Computed values

otherwise hydrogen-covered silicon (110) surface, reaction SiHCl(g) → SiHCl* (addition to dangling bonds; the Si atom bridges the two sites) at two bonded surface atoms (bare Si and bare Si), 1.25 nm² simulation cell by r2SCAN+rVV10 => zero-point energy correction to the reaction energy from the separated reactants to the product 0.12 eV